DFT results

Within DD-PBE0 on HSE06 geometries, a pair made of Mg replacing Ga and an interstitial H atom in GaAs (charge -1, spin 1/2, about Cs symmetry, nucleus: As with 4 Ga at 2.44 to 2.46 Å, 5.73 Å from the atom with the most spin) (remark: this charge is never the stable one; not fully relaxed; the isotropic part lacks core polarization) is found to have a ⁷⁵As isotropic hfcc of 209 MHz and a ⁷⁵As dipolar hyperfine coupling A$_{dip}$ (A∥ = A$_{iso}$ + 2A_dip) of 15.3 MHz.